DFT results

At the DFT-PBEsol level, GeMnSc (space group Pnma, no. 62) (remark: not the ground state) shows a density of states within about 0.4 eV of the Fermi level of 0.899 states/eV per atom, a spin polarisation near the Fermi level of -21.71 %, a shear modulus (Hill average) of 53.24 GPa, a Young's modulus (Hill average) of 136.2 GPa, a largest spin moment on one atom of 2.233 μB and an energy relative to the P-62m structure of 32.46 meV/atom.